Simulation summary

ilmenite-type zinc metatitanate in R-3, No. 148
functional: r²SCAN
crystallographic density D<sub>x</sub>: 5.20 g/cm3
energy relative to competing phases: 9 meV per atom
crystal binding energy relative to isolated atoms: 5.59 eV per atom
experiment: density = 5.12 g/cm³ (298 K)

La<sub>2</sub>AgSbO<sub>6</sub> in P2<sub>1</sub>/c, No. 14
functional: r²SCAN
crystallographic density D<sub>x</sub>: 6.94 g/cm3
energy relative to competing phases: 29 meV per atom
crystal binding energy relative to isolated atoms: 5.52 eV per atom

Ca<sub>2</sub>CuAl<sub>2</sub>Si<sub>3</sub> in P3m1, No. 156
functional: GGA-PBEsol
crystallographic density D<sub>x</sub>: 2.89 g/cm3
energy relative to competing phases: 84 meV per atom
Fermi-level density of states: 0.35 per eV per atom

Ag<sub>7</sub>MnTiV<sub>7</sub>O<sub>8</sub>F<sub>32</sub> in P1, No. 1
functional: r²SCAN
crystallographic density D<sub>x</sub>: 4.46 g/cm3
energy relative to competing phases: 22 meV per atom
crystal binding energy relative to isolated atoms: 4.54 eV per atom